Q: What does r2SCAN on r2SCAN+rVV10 geometries give for an unsupported 6-cation-layer (111) slab cleaved from ferroelectric o-HfO$_{2}$ (Pca21) (polar axis c, with 1 × (OH⁻ added on the positive face and H⁺ added on the negative face), doped with 2 N for O and 1 O vacancy per 45 Å² cell, dopants in the middle layers) (remark: not checked against measurements; the doped film is only metastable)?
A: The solution energy (taking up NH3 and giving off H2O) is 3.285 eV per N.